{"formula": "VI2Br", "sg": "#12", "xc": "r2SCAN+U+rVV10", "net magnetic moment μ [μB per atom]": 0.50}
{"formula": "Cs3Fe2S4", "sg": "#62", "xc": "r2SCAN+rVV10", "net magnetic moment μ [μB per atom]": 0.00}
{"formula": "Cu2Cr3TiSe8", "sg": "#166", "xc": "DFT-r2SCAN", "net magnetic moment μ [μB per atom]": 0.60}
{"formula": "Na4Pt3RhO8", "sg": "#12", "xc": "DFT-r2SCAN", "net magnetic moment μ [μB per atom]": 0.00}
{"formula": "FrZnF4", "sg": "#140", "xc": "DFT-r2SCAN", "net magnetic moment μ [μB per atom]": 0.00}
{"formula": "Cs2RbEuCl6", "sg": "#166", "xc": "r2SCAN+rVV10", "net magnetic moment μ [μB per atom]": 0.60}
{"formula": "KTlNpCl6", "sg": "#163", "xc": "r2SCAN+rVV10", "net magnetic moment μ [μB per atom]": 0.33}
{"formula": "PaTiI6", "sg": "#162", "xc": "r2SCAN+U+rVV10", "net magnetic moment μ [μB per atom]": 0.00}
{"formula": "Hf2TiAlC", "sg": "#123", "xc": "DFT-r2SCAN", "net magnetic moment μ [μB per atom]": 0.00}
{"formula": "Ag2CuPdF6", "sg": "#14", "xc": "r2SCAN+U", "net magnetic moment μ [μB per atom]": 0.00}
{"formula": "Ba2CaCu3O6", "sg": "#123", "xc": "r2SCAN+U", "net magnetic moment μ [μB per atom]": 0.00}
{"formula": "K3La3US8", "sg": "R-3m", "xc": "r2SCAN+rVV10", "net magnetic moment μ [μB per atom]": 0.13}
{"formula": "Cs2PuBr5Cl", "sg": "I4mm", "xc": "r2SCAN+rVV10", "net magnetic moment μ [μB per atom]": 0.00}
{"formula": "ordered YMg0.5Zn0.5", "sg": "#123", "xc": "DFT-r2SCAN", "net magnetic moment μ [μB per atom]": 0.11}
{"formula": "Ni3AgN", "sg": "#221", "xc": "DFT-r2SCAN", "net magnetic moment μ [μB per atom]": 0.25}
{"formula": "Fe3GeC", "sg": "#63", "xc": "DFT-r2SCAN", "net magnetic moment μ [μB per atom]": 0.00}